{"formula": "orthorhombic PbHg2S2Se", "sg": "Cmc21", "xc": "PET-OMat-S (machine-learned potential)", "cell volume per atom [Å3/atom]": 30.8}
{"formula": "triclinic C8H5FN2O6", "sg": "P-1", "xc": "rVV10", "remark": "doubtful", "hole eff. mass (directional harmonic avg.) [mₑ]": 8.353}
{"formula": "trigonal NaAgBaCrV2O8", "sg": "P3m1", "xc": "DFT-HSE06", "calculated band gap [eV]": 0.00}
{"formula": "tetragonal PdCu2Ag", "sg": "P4/mmm", "xc": "DFT-PBEsol", "wavenumber of the lowest-lying optical phonon at the Brillouin zone centre (negative if imaginary) [cm-1]": 114.6}
{"formula": "Ba2In2O5", "sg": "P21/c", "xc": "SevenNet-l3i5 (machine-learned potential)", "compression modulus [GPa]": 48}
{"formula": "monoclinic TiSn2S4Se2", "sg": "C2/m", "xc": "TM", "remark": "doubtful: it includes the strain energy of another functional's geometry", "formation enthalpy [eV/atom]": -0.75}
{"formula": "rutile nickelous fluoride", "sg": "P42/mnm", "xc": "PBEsol+U", "remark": "not the ground state", "conduction-band effective mass [mₑ]": 2.50}
{"formula": "NbMnGa", "sg": "P63/mmc", "xc": "DFT-PBEsol", "lattice constant a [Å]": 4.343, "unit-cell parameter c [Å]": 5.292, "mass density [g/cm³]": 8.360, "average nearest-neighbor distance [Å]": 2.553}
{"formula": "rhombohedral BaCdPCl", "sg": "R3m", "xc": "DFT (LDA)", "remark": "doubtful: it includes the strain energy of another functional's geometry", "formation enthalpy [eV/atom]": -1.19}
{"formula": "trigonal Ba2MnO3", "sg": "P-3m1", "xc": "HLE17", "largest local magnetic moment (spin contribution) [μ_B]": 4.636}
{"formula": "monoclinic Sr2CuSb2O8", "sg": "C2/m", "case": "on the lattice of Sr2CuP2O8", "xc": "DFT (LDA)", "largest local magnetic moment (spin contribution) [μ_B]": 0.147}
{"formula": "Ba2VO3H", "sg": "Immm", "case": "at 6 GPa", "xc": "DFT-r2SCAN", "remark": "doubtful: the result may have an error that comes from the set-up or the analysis", "largest local magnetic moment (spin contribution) [μ_B]": 1.445}
{"formula": "cubic MgLuCu2", "sg": "Fm-3m", "xc": "DFT-r2SCAN", "cell volume per atom [Å3/atom]": 17.2}
{"formula": "orthorhombic MgGa2SnN4", "sg": "Pmm2", "xc": "PET-MAD-S 1.6 (machine-learned potential)", "formation enthalpy [eV/atom]": -0.37}
{"formula": "trigonal actinium sesquioxide (Ac2O3)", "sg": "P-3m1", "case": "-2% biaxial strain in the (0001) plane", "xc": "DFT-r2SCAN", "hole eff. mass (directional harmonic avg.) [mₑ]": 1.175, "total energy per atom referenced to zero strain [meV per atom]": 10.50, "mean in-plane stress (negative in compression) [GPa]": -4.581}
{"formula": "KAg3CdC6N6", "sg": "P312", "case": "+0.5% biaxial strain in the (0001) plane", "xc": "mBJ", "calculated band gap [eV]": 3.18}